First-principles data

[SevenNet-0 (machine-learned potential)] Fe4RuTi5 in P4/mmm, No. 123, +0.8% uniaxial strain along [110]: strain energy E_s = 0.204 meV per atom, applied uniaxial stress (σ > 0 for tension) = 0.625 GPa
[PET-OMat-S (machine-learned potential)] Ge2InTe3 in Immm, No. 71, +3% biaxial strain in the (001) plane, other dimensions held: strain energy E_s = 16.63 meV per atom, avg. in-plane stress (+ = tension) = 2.713 GPa
[PET-OMAD-S (machine-learned potential)] CsIn3 in I-4m2, No. 119, -1% uniaxial strain along [001]: strain energy E_s = 0.447 meV per atom, applied uniaxial stress (σ > 0 for tension) = -0.410 GPa
[PET-OMat-S (machine-learned potential)] AgO7ScV2 in C2, No. 5, -2.4% uniaxial strain along [100]: strain energy E_s = 2.084 meV per atom, applied uniaxial stress (σ > 0 for tension) = -1.907 GPa
[r²SCAN] InKS2 in Pna21, No. 33, +2% biaxial strain in the (100) plane, other dimensions held: strain energy E_s = 5.145 meV per atom, avg. in-plane stress (+ = tension) = 1.450 GPa
[DFT-LDA] wurtzite BP, +6.75% shear strain between [1-100] and [11-20]: strain energy E_s = 29.12 meV per atom, shear component of the stress tensor = 12.15 GPa
[GGA-PBEsol] SrCu2O2 in I41/amd, +0.5% biaxial strain in the (110) plane: strain energy E_s = 0.332 meV per atom
[optPBE-vdW] CdHg3STe3 in Amm2, No. 38, +2% biaxial strain in the (001) plane, other dimensions held: strain energy E_s = 5.964 meV per atom, avg. in-plane stress (+ = tension) = 1.387 GPa
[PET-OMAD-S (machine-learned potential)] N2TiV in R-3m, No. 166, +2.4% uniaxial strain along [11-20]: strain energy E_s = 5.102 meV per atom, applied uniaxial stress (σ > 0 for tension) = 7.591 GPa
[DFT-LDA] Mg2SnS4 in I-42m, +1.2% biaxial strain in the (100) plane: strain energy E_s = 0.720 meV per atom, avg. in-plane stress (+ = tension) = 0.390 GPa
[PET-OMAD-S (machine-learned potential)] CaCu4Mg2Sr in P4/mmm, No. 123, +2% uniaxial strain along [100], other dimensions held: strain energy E_s = 1.461 meV per atom, applied uniaxial stress (σ > 0 for tension) = 1.204 GPa
[CHGNet 0.3.0 (machine-learned potential)] O4SiSn in P312, No. 149, -1.5% biaxial strain in the (0001) plane (remark: doubtful: the cell's symmetry or starting geometry may have kept it from a lower structure): strain energy E_s = 2.809 meV per atom, avg. in-plane stress (+ = tension) = -1.750 GPa
[r²SCAN] BiHg3I3 in Pm, No. 6, -1.5% uniaxial strain along [010]: strain energy E_s = 0.457 meV per atom, applied uniaxial stress (σ > 0 for tension) = -0.232 GPa
[r²SCAN] GaIn2N7Sc4 in I4mm, No. 107, +2.4% uniaxial strain along [001]: strain energy E_s = 4.931 meV per atom, applied uniaxial stress (σ > 0 for tension) = 5.612 GPa
[r²SCAN] Co7Pt in Fm-3m, No. 225, +3% biaxial strain in the (001) plane, other dimensions held (remark: doubtful): strain energy E_s = 25.57 meV per atom
[GFN1-xTB (tight binding)] Pb4STe3 in R-3m, No. 166, -1.5% biaxial strain in the (0001) plane: strain energy E_s = 3.192 meV per atom, avg. in-plane stress (+ = tension) = -1.189 GPa
[Stillinger-Weber (force field)] CdHgTe4Zn2 in Pm, No. 6, -2.4% biaxial strain in the (001) plane: strain energy E_s = 8.839 meV per atom, avg. in-plane stress (+ = tension) = -1.931 GPa
[GGA-PBEsol] K2PtBr6 in P4/mnc, +0.75% biaxial strain in the (001) plane: strain energy E_s = 0.131 meV per atom, avg. in-plane stress (+ = tension) = 0.119 GPa
[PET-MAD-S 1.6 (machine-learned potential)] N2Sc3Y in P63/mmc, No. 194, -2.4% biaxial strain in the (0001) plane: strain energy E_s = 16.26 meV per atom, avg. in-plane stress (+ = tension) = -6.858 GPa
[EAM (force field)] AlFe2Ti in P4/mmm, No. 123, -1.5% biaxial strain in the (100) plane: strain energy E_s = 1.582 meV per atom, avg. in-plane stress (+ = tension) = -1.139 GPa
[rigid-ion Morse (force field)] BaCu2O2 in I41/amd, No. 141, +3% biaxial strain in the (001) plane, other dimensions held (remark: doubtful: it relaxed to a cell whose proportions differ from the given one's by over 8%): strain energy E_s = 8.229 meV per atom, avg. in-plane stress (+ = tension) = 2.539 GPa
[PET-MAD-S 1.6 (machine-learned potential)] Ca2MoO8Se in I-4, No. 82, +1.8% shear strain between [110] and [001]: strain energy E_s = 0.509 meV per atom, shear component of the stress tensor = 0.708 GPa
[MACE-MPA-0 (machine-learned potential)] Bi2GeO5 in Cmc21, No. 36, +3% biaxial strain in the (001) plane: strain energy E_s = 11.98 meV per atom, avg. in-plane stress (+ = tension) = 3.834 GPa
[EAM (force field)] Ti5Ta in P-62m, +1.2% uniaxial strain along [0001]: strain energy E_s = 1.287 meV per atom, applied uniaxial stress (σ > 0 for tension) = 2.016 GPa
[r²SCAN] As2Ba3Sb in P-62m, No. 189, -1.2% biaxial strain in the (10-10) plane: strain energy E_s = 1.994 meV per atom, avg. in-plane stress (+ = tension) = -0.634 GPa
[GGA-PBEsol] S3Sb2, isolated sheet, -1.6% uniaxial strain along a shortest lattice vector: strain energy E_s = 1.402 meV per atom, 2D uniaxial stress σ (positive in tension) = -0.701 N/m
[GGA-PBEsol] CuAl8 in I4/mmm, +2% biaxial strain in the (001) plane (remark: doubtful): strain energy E_s = 7.322 meV per atom
[r2SCAN+D3(BJ)] laitakarite (Bi4Se3) in R-3m, +1.2% uniaxial strain along [11-20]: strain energy E_s = 0.737 meV per atom, applied uniaxial stress (σ > 0 for tension) = 0.640 GPa
[PET-OMAD-S (machine-learned potential)] MgCu4Sn-type LaMgNi4, -1.5% biaxial strain in the (001) plane: strain energy E_s = 3.179 meV per atom, avg. in-plane stress (+ = tension) = -2.405 GPa
[EAM (force field)] NiPtAu2Ag4 in Pm, -1.5% biaxial strain in the (001) plane: strain energy E_s = 5.439 meV per atom, avg. in-plane stress (+ = tension) = -3.801 GPa
[GAM] S2Se2Sn5Te in R3m, No. 160, +1.6% biaxial strain in the (10-10) plane: strain energy E_s = 1.242 meV per atom, avg. in-plane stress (+ = tension) = 0.398 GPa
[GGA-PBEsol] Ge4Se5Sn in Immm, No. 71, -2% uniaxial strain along [001]: strain energy E_s = 2.541 meV per atom, applied uniaxial stress (σ > 0 for tension) = -1.746 GPa